Computed values

When Ag5 Al1 Pd3 (space group No. 44) is calculated with MACE-MPA-0 (machine-learned potential), the bulk modulus B0 is 103 GPa.

When Cd2 Mn1 Nb1 O6 (space group No. 5) is calculated with r²SCAN (remark: not the ground state), the bulk modulus B0 is 160 GPa.